* a shorted capacitor of polar (Pca21) Hf0.5Zr0.5O2 (111) between Ru(0001) electrodes, 6 cation planes thick, ordered alloy, hcp Ru strained to fit the film, abrupt single-domain model, polarization counted from cubic fluorite, polarized from bottom to top, with one added H atom just under cation plane 2 from the bottom (by its place in the cubic fluorite), one per 45 Å², neutral cell: PBEsol on r2SCAN+rVV10 geometries (remark: not checked against measurements) formation energy of the added H (relative to H2 at 0 K, uncorrected) 0.35 eV